{"formula": "NiIn4", "sg": "I41/amd", "case": "on the lattice of AuIn4", "xc": "DFT-PBEsol", "mean distance to the nearest neighbour [Å]": 2.699, "mean distance from the Ni site to its 8 nearest neighbours [Å]": 2.699}
{"formula": "SrGeF", "sg": "R-3m", "case": "+6.75% shear strain between [1-100] and [11-20]", "xc": "hybrid DFT (HSE06)", "mean distance to the nearest neighbour [Å]": 2.495, "shortest distance from Sr to its first shell of neighbours [Å]": 2.486, "longest distance from Sr to its first shell of neighbours [Å]": 2.562}
{"formula": "Pd6FeMn2", "sg": "Fmmm", "case": "+3% shear strain between [100] and [010]", "xc": "DFT-PBEsol", "remark": "not the ground state", "mean distance to the nearest neighbour [Å]": 2.588, "shortest distance from Mn to its first shell of neighbours [Å]": 2.590, "longest distance from Mn to its first shell of neighbours [Å]": 2.805}
{"formula": "SrMnIn3", "sg": "Pm-3m", "case": "+2% uniaxial strain along [001], other dimensions held", "xc": "DFT (r2SCAN)", "mean distance to the nearest neighbour [Å]": 2.799, "shortest distance from Sr to its first shell of neighbours [Å]": 3.642, "longest distance from Sr to its first shell of neighbours [Å]": 3.679}